Calculations on an O atom (neighbours Ga at 1.85 Å (which has 4 O), Ga at 1.90 Å (4 O), Ga at 1.98 Å (5 O)) in amorphous InGaZnO$_{4}$ quenched at 270 K/ps (melt-quench model no. 6, without defects) with LAK ΔSCF on r²SCAN geometries (remark: not checked against measurements; a learned potential made the glass) yield an O 1s core-level binding energy shift relative to the O average in the defect-free film of 0.33 eV.